First-principles data

Task: estimate the DFT (r2SCAN) result for a (001)-oriented UNa₄O₅ surface [I4/m, No. 87] (4.6 Å film).
Answer: VBM depth below vacuum 4.5 eV

Q: What does PET-OMat-S (machine-learned potential) give for ZnIr₂Zr [Fm3̄m, No. 225]?
A: The average volume per atom is 16 A^3/atom.

Task: estimate the DFT (r2SCAN) result for Sn₂Pd₉Fe [P4/mmm, No. 123].
Answer: average DOS within approximately ±0.4 eV of the Fermi level 0.529 states/eV per atom, spin polarization P close to the Fermi level -15.46 % and largest atomic spin magnetic moment 3.650 μ_B

Q: What does DFT (PBEsol) give for a (112̄0)-oriented ordered PbS₀.₂Te₀.₈ surface [R3̄m, No. 166] (4.5 Å film)?
A: The computed VBM–CBM gap is 1.2 eV.

Task: estimate the PET-OMat-S (machine-learned potential) result for Al substituting for Mg in MgPbSe2 [R3m] (1 in 7).
Answer: ΔE_sub 1.1 eV

Q: What does DFT (PBEsol) give for a (100)-oriented MoWTa surface [I4mm, No. 107] (12.7 Å film)?
A: The average DOS within approximately ±0.2 eV of the Fermi level is 0.816 states/eV per atom.

Task: estimate the DFT (PBEsol) result for a film, in (001) orientation, of Rh₅Cr₂ (about 10 Å thick ({11-23} on the underlying hexagonal axes), with Ir for the outermost Rh).
Answer: average DOS within approximately ±0.2 eV of the Fermi level 1.230 states/eV per atom, spin polarization P close to the Fermi level 10.08 % and largest atomic spin magnetic moment 2.080 μ_B

Q: What does DFT (r2SCAN) give for the (10-10) surface of Sc3Ir2Co [P-3m1] (3.9 Å film) (remark: doubtful)?
A: The specific surface energy is 1.9 J/m².

Q: What does DFT (PBEsol) give for Co₅AlNb₂ [C222, No. 21]?
A: The average volume per atom is 12 A^3/atom.

Task: estimate the hybrid DFT (HSE06) result for a neutral Al antisite on the Ga site in Al₄GaPt [Fddd, No. 70] (24-atom cell, from the pure elements) (remark: doubtful: it includes the strain energy of another functional's geometry).
Answer: ΔEf 0.6 eV

Task: estimate the hybrid DFT (HSE06) result for Rh substituting for Ge in Cu2GeS3 [Imm2] (1 in 5).
Answer: average DOS within approximately ±0.4 eV of the Fermi level 0.138 states/eV per atom

Task: estimate the hybrid DFT (HSE06) result for an Al dopant on a Sn site in SnGe₆Se₃Te₄ [Cm, No. 8] (1 in 4) (remark: doubtful: it includes the strain energy of another functional's geometry).
Answer: ΔE_sub 0.2 eV